hybrid DFT (HSE06) run on monoclinic Ga2O3, missing gallium atom paired with a tin substitutional on gallium, charge -1, spin 1/2, on the Ga site with 4 O at a mean 1.84 Å and the Ga site with 4 O at a mean 1.84 Å, about Cs symmetry, nucleus: O with 3 Ga at 1.86 to 2.04 Å, 2.73 Å from the atom with the most spin, mean of 2 alike (remark: this charge is never the stable one) finished: isotropic ¹⁷O hyperfine constant A_iso = -3.40 MHz, axial component of the ¹⁷O hyperfine tensor, (A∥ − A_iso)/2 = -5.09 MHz, quadrupolar coupling constant χ of oxygen-17 = -2.51 MHz, nuclear quadrupole coupling asymmetry η = 0.44, spin density integrated over the atom's Voronoi cell = 0.026 electrons, s contribution to the site's PAW-sphere spin magnetisation = 0.001 electrons
r2SCAN on HSE06 geometries run on ferroelectric orthorhombic HfO2, titanium substitutional on hafnium paired with a silicon substitutional on hafnium, charge +1, spin 1/2, about C1 symmetry, nucleus: O with 3 Hf at 2.00 to 2.23 Å, 2.79 Å from the atom with the most spin (remark: a lower, rearranged state exists; the electron may be partly the host's own; in a test radical the isotropic part was over 25% off the all-electron value) finished: isotropic ¹⁷O hyperfine constant A_iso = -9.04 MHz, axial component of the ¹⁷O hyperfine tensor, (A∥ − A_iso)/2 = -7.58 MHz
DD-PBE0 on HSE06 geometries run on anatase TiO2 (No. 141), yttrium substitutional on titanium paired with a nitrogen substitutional on oxygen, charge +1, spin 1/2, about Cs symmetry, nucleus: O with 1 N at 1.34 Å and 3 Ti at 2.03 to 2.66 Å, 1.34 Å from the atom with the most spin finished: isotropic ¹⁷O hyperfine constant A_iso = -26.6 MHz, axial component of the ¹⁷O hyperfine tensor, (A∥ − A_iso)/2 = -52.8 MHz, quadrupolar coupling constant χ of oxygen-17 = -10.2 MHz, spin density integrated over the atom's Voronoi cell = 0.294 electrons
DD-PBE0 on HSE06 geometries run on ZrHfO4 (No. 7), oxygen self-interstitial paired with a tungsten substitutional on hafnium, polar orthorhombic phase, Hf and Zr in alternate (001) planes, charge -2, spin 1, about C1 symmetry, nucleus: O with 1 W at 2.08 Å, 2 Zr at 2.13 to 2.30 Å and 1 Hf at 2.24 Å, 2.08 Å from the atom with the most spin finished: isotropic ¹⁷O hyperfine constant A_iso = -0.36 MHz, axial component of the ¹⁷O hyperfine tensor, (A∥ − A_iso)/2 = 2.67 MHz, quadrupolar coupling constant χ of oxygen-17 = -2.71 MHz, spin density integrated over the atom's Voronoi cell = 0.063 electrons
PBEsol on HSE06 geometries run on quartz-type GeO2, silicon substitutional on germanium paired with an aluminum substitutional on germanium, charge +1, spin 1, about C1 symmetry, nucleus: O with 1 Si at 1.70 Å and 1 Al at 1.82 Å, 2.87 Å from the atom with the most spin finished: isotropic ¹⁷O hyperfine constant A_iso = -9.32 MHz, axial component of the ¹⁷O hyperfine tensor, (A∥ − A_iso)/2 = -37.9 MHz, quadrupolar coupling constant χ of oxygen-17 = -6.77 MHz, spin density integrated over the atom's Voronoi cell = 0.509 electrons
hybrid DFT (HSE06) run on rutile SnO2 (P42/mnm), Pd on Sn's site, charge -1, spin 1/2, about C2h symmetry, nucleus: O with 1 Pd at 2.03 Å and 2 Sn at 2.05 Å, 2.03 Å from the atom with the most spin, mean of 2 alike finished: isotropic ¹⁷O hyperfine constant A_iso = -22.0 MHz, axial component of the ¹⁷O hyperfine tensor, (A∥ − A_iso)/2 = -2.37 MHz, quadrupolar coupling constant χ of oxygen-17 = 8.15 MHz, nuclear quadrupole coupling asymmetry η = 0.32, spin density integrated over the atom's Voronoi cell = 0.011 electrons, s contribution to the site's PAW-sphere spin magnetisation = 0.002 electrons
r2SCAN on HSE06 geometries run on B1 MgO, scandium substitutional on magnesium paired with a lithium substitutional on magnesium, charge +1, spin 1/2, about Cs symmetry, nucleus: O with 6 Mg at 2.08 to 2.13 Å, 2.94 Å from the atom with the most spin, mean of 2 alike (remark: HSE06, which gave the structure, may spread the hole too far; in a test radical the isotropic part was over 25% off the all-electron value) finished: isotropic ¹⁷O hyperfine constant A_iso = -3.11 MHz, axial component of the ¹⁷O hyperfine tensor, (A∥ − A_iso)/2 = -5.54 MHz
r2SCAN on HSE06 geometries run on theta-Al2O3, nitrogen substitutional on oxygen paired with a fluorine substitutional on oxygen, charge -1, spin 1/2, on the O site with 3 Al at a mean 1.83 Å and the O site with 4 Al at a mean 1.93 Å, about C1 symmetry, nucleus: O with 3 Al at 1.77 to 1.79 Å, 1.77 Å from the atom with the most spin (remark: this charge is never the stable one; in a test radical the isotropic part was over 25% off the all-electron value) finished: isotropic ¹⁷O hyperfine constant A_iso = -162 MHz, axial component of the ¹⁷O hyperfine tensor, (A∥ − A_iso)/2 = -11.4 MHz
DD-PBE0 on HSE06 geometries run on baddeleyite (ZrO2), nitrogen substitutional on oxygen paired with a hafnium substitutional on zirconium, charge 0, spin 1/2, on the O site with 3 Zr at a mean 2.09 Å, about C1 symmetry, nucleus: O with 1 Hf at 2.04 Å and 2 Zr at 2.08 to 2.16 Å, 2.82 Å from the atom with the most spin (remark: this charge is never the stable one) finished: isotropic ¹⁷O hyperfine constant A_iso = -8.35 MHz, axial component of the ¹⁷O hyperfine tensor, (A∥ − A_iso)/2 = -5.17 MHz, quadrupolar coupling constant χ of oxygen-17 = -0.76 MHz, spin density integrated over the atom's Voronoi cell = 0.031 electrons
hybrid DFT (HSE06) run on low quartz (SiO2), nitrogen substitutional on oxygen paired with a hafnium substitutional on silicon, charge +1, spin 1, about C1 symmetry, nucleus: O with 1 Si at 1.62 Å and 1 Hf at 1.91 Å, 2.73 Å from the atom with the most spin finished: isotropic ¹⁷O hyperfine constant A_iso = -6.16 MHz, axial component of the ¹⁷O hyperfine tensor, (A∥ − A_iso)/2 = -3.36 MHz, quadrupolar coupling constant χ of oxygen-17 = -2.61 MHz, nuclear quadrupole coupling asymmetry η = 0.26, spin density integrated over the atom's Voronoi cell = 0.038 electrons, s contribution to the site's PAW-sphere spin magnetisation = 0.002 electrons
PBEsol on HSE06 geometries run on wurtzite ZnO (No. 186), sulfur substitutional on oxygen paired with a copper substitutional on zinc, charge +2, spin 1/2, about C1 symmetry, nucleus: O with 4 Zn at 1.94 to 1.99 Å, 5.43 Å from the atom with the most spin finished: isotropic ¹⁷O hyperfine constant A_iso = -8.93 MHz, axial component of the ¹⁷O hyperfine tensor, (A∥ − A_iso)/2 = -3.32 MHz, quadrupolar coupling constant χ of oxygen-17 = -0.80 MHz, spin density integrated over the atom's Voronoi cell = 0.022 electrons
r2SCAN on HSE06 geometries run on zircon-type HfSiO4, silicon on the hafnium site paired with silicon on the hafnium site, charge +2, spin 1, about C1 symmetry, nucleus: O with 1 Si at 1.70 Å and 1 Hf at 2.36 Å, with the most spin (remark: in a test radical the isotropic part was over 25% off the all-electron value) finished: isotropic ¹⁷O hyperfine constant A_iso = -44.9 MHz, axial component of the ¹⁷O hyperfine tensor, (A∥ − A_iso)/2 = -61.1 MHz